DFT results

Compound	Symmetry	lab value	Method	Result
Bi$_2$PtO$_2$S$_2$	Cmcm, #63	-	r2SCAN+D4	ρ 8.68 g/cm³; N(E$_F$) 0.073 per eV per atom
ZnMn2Se4	Fd-3m	-	r²SCAN	formation energy from the elements -0.8 eV/atom
cubic cesium strontium chloride	Pm-3m, #221	-	PBE0	calculated minimum direct band gap 7.23 eV; ρ 2.94 g/cm³
rhombohedral silver antimony ditelluride	-	AgSbTe2 (rocksalt, Fm-3m): band gap = 0.01 eV	HSEsol	calculated band-gap energy 0.0 eV
Mg$_3$SiS$_4$Br$_2$	Pnma, #62	-	r²SCAN	formation energy from the elements -1.4 eV/atom
ScCuZn$_2$	Fm-3m, #225	-	GGA-PBE	ρ 6.45 g/cm³; energy above the convex hull of competing phases 27 meV atom⁻¹; cohesive energy 2.73 eV/atom; N(E$_F$) 0.41 per eV per atom
ReTcTe4	P-1	-	r2SCAN+rVV10	formation energy from the elements -0.2 eV/atom
Ag$_3$V$_2$F$_{14}$	P-1, #2	-	r2SCAN+U	calculated minimum direct band gap 0.31 eV